DFT results

orthorhombic Ti2AlSiGe (space group Imm2), constrained to the Hf2AlSiGe lattice
functional: PET-OMat-S (machine-learned potential)
softest optical mode frequency at q = 0 (negative if unstable): 49.92 1/cm

cubic BaSrNb2O6 (space group Fm-3m), P = 7.5 GPa
functional: DFT-r2SCAN
softest optical mode frequency at q = 0 (negative if unstable): 70.97 1/cm

PbSc2RuO6 (space group R3)
functional: DFT-PBEsol
softest optical mode frequency at q = 0 (negative if unstable): 70.90 1/cm

Rb2HgO2 (space group I4/mmm), -3% biaxial strain in the (110) plane
functional: DFT-PBEsol
softest optical mode frequency at q = 0 (negative if unstable): 46.92 1/cm
mean κ_lat (T = 300 K): 2.415 W/(m·K)
lattice thermal conductivity perpendicular to the c axis at 300 K: 1.999 W/(m·K)
c-axis lattice thermal conductivity at 300 K: 3.247 W/(m·K)
mean κ_lat of the monoisotopic crystal at T = 300 K: 2.423 W/(m·K)